First-principles data

alpha-cristobalite SiO2 (101) surface carrying 4.9 × 10¹⁴ single silanols/cm², band of the O-H stretch of OH bonded to Hf and Si (one mode per cell) at the reacting site after the step O-HfBr3* + H2O → O-HfBr2(OH)* + HBr (earlier: HfBr4 binds at O-H and loses Br as HBr), 1.6 nm² per periodic cell / PBEsol (remark: such values missed their lab check in r2SCAN+rVV10; the product may have lower forms) / wave number (harmonic) 3592 1/cm